atomic N adsorbed on GaN(0001), with OH on three in four of the top Ga atoms and H2O on the rest, coverage 0.95 per nm²
functional: r2SCAN+rVV10
remark: the slab has an unscreened polarization field; the surface is metastable, as it has a lower form; at best metastable, as a reacted form is lower in r2SCAN+rVV10; a bond of the surface opens
shortest bond from adsorbate N to surface Ga: 1.90 Å
shortest bond from adsorbate N to surface N: 1.36 Å

NH3 adsorbed on bare β-Ga2O3(010), coverage 0.73 per nm², intact
functional: r2SCAN+rVV10
remark: the surface is metastable, as it has a lower form
shortest bond from adsorbate N to surface Ga: 2.00 Å
shortest hydrogen bond (N-H···O, from the adsorbate's H to the acceptor): 1.80 Å
largest change in N-H bond length on adsorption: 0.029 Å

NH3 adsorbed on bare In0.5Ga0.5As(110), coverage 0.69 per nm², intact
functional: r2SCAN+rVV10
remark: the alloy is an ordered stand-in
shortest bond from adsorbate N to surface Ga: 2.10 Å
largest change in N-H bond length on adsorption: 0.010 Å